{"formula": "Br-covered Si(100) at 6.8 Br atoms/nm², starting from the clean p(2×2) buckled-dimer surface", "case": "removal of one surface atom as SiBr2(g), 1.18 nm² supercell", "xc": "r2SCAN+rVV10", "remark": "not checked against measurements; an upper bound", "energy required for removal at the least strongly held site found, any ligands being taken from the surface [eV]": 5.60}